According to PBE, a free-standing 2D crystal of ordered BiSbSe0.5TeS1.5 (remark: doubtful: the cell and its end members may not have kept one structure) has an E_mix (reference: Bi2Sb2SeTe5 and Bi2Sb2SeS5 sheets of the same type) of -0.800 meV per atom.